According to DFT (PBE), NbZrTi2N4 in P4/mmm, #123 (remark: doubtful: it includes the strain energy of another functional's geometry) has an E_form of -1.51 eV atom⁻¹. At the r2SCAN meta-GGA level, ordered AlP0.75Sb0.25 in R3m, #160 shows an E_form of -0.55 eV atom⁻¹. At the PET-OMAD-S (machine-learned potential) level, Li2ZnGe in F-43m, #216 shows an E_form of -0.35 eV atom⁻¹. At the DFT (PBEsol) level, TiRu3Al2 in P-3m1, #164 shows an E_form of -0.72 eV atom⁻¹. According to PET-OMat-S (machine-learned potential), WPdSi in F-43m, #216 has an E_form of 0.55 eV atom⁻¹. According to PET-OMAD-S (machine-learned potential), YMg2B6 in R-3m, #166 has an E_form of -0.27 eV atom⁻¹. According to DFT (PBEsol), TaCuNiAl in P4mm, #99 has an E_form of -0.28 eV atom⁻¹. According to PET-OMat-S (machine-learned potential), ReC2 in P6_3/mmc, #194 has an E_form of 1.28 eV atom⁻¹. According to DFT (PBE), B2 TiOs in Pm-3m, #221 has an E_form of -0.72 eV atom⁻¹. At the r2SCAN meta-GGA level, In2AlP2As in I-4m2, #119 shows an E_form of -0.47 eV atom⁻¹. According to PET-MAD-S 1.6 (machine-learned potential), NbMo in Cmme has an E_form of -0.04 eV atom⁻¹. According to DFT (PBEsol), SnGe4Si in I-4m2, #119 has an E_form of 0.05 eV atom⁻¹. At the DFT (PBEsol) level, RbSnAs in P6_3mc, #186 shows an E_form of -0.38 eV atom⁻¹. According to DFT (PBEsol), Cs2HgO2 in I4/mmm, #139 has an E_form of -1.09 eV atom⁻¹. At the DFT-LDA level, layered perovskite potassium tetrafluorozincate (remark: doubtful: it includes the strain energy of another functional's geometry) shows an E_form of -2.80 eV atom⁻¹. At the AM05 level, ordered SnSb0.75As0.25 in Pm-3m, #221 (remark: doubtful: it includes the strain energy of another functional's geometry) shows an E_form of -0.01 eV atom⁻¹. At the r2SCAN meta-GGA level, Ta2RuAl5 in P4/mmm, #123 shows an E_form of -0.26 eV atom⁻¹. At the PET-OMat-S (machine-learned potential) level, NaLi2Bi in Fm-3m shows an E_form of -0.48 eV atom⁻¹. At the SevenNet-0 (machine-learned potential) level, LaAuGe in P6_3mc, #186 shows an E_form of -0.89 eV atom⁻¹. According to DFT (PBEsol), Li7Zn in P-6m2, #187 has an E_form of -0.03 eV atom⁻¹. Experimentally, Ti3Al (P63/mmc) has a formation enthalpy of -101.2 kJ/mol (from fcc Al and alpha-Ti). According to PET-OMAD-S (machine-learned potential), α2-trititanium aluminide has an E_form of -0.28 eV atom⁻¹. As measured, CaB6 (Pm-3m) has a formation enthalpy of -28.6 kcal/mol (298 K). At the r2SCAN+rVV10 level, calcium hexaboride (CaB6) in Pm-3m, #221 (remark: doubtful: it includes the strain energy of another functional's geometry) shows an E_form of -0.47 eV atom⁻¹. According to DFT (PBEsol), CuNi2Si in Fm-3m, #225 has an E_form of -0.41 eV atom⁻¹. According to DFT-LDA, Ti2Li in P6_3/mmc, #194 (remark: doubtful: it includes the strain energy of another functional's geometry) has an E_form of 0.42 eV atom⁻¹.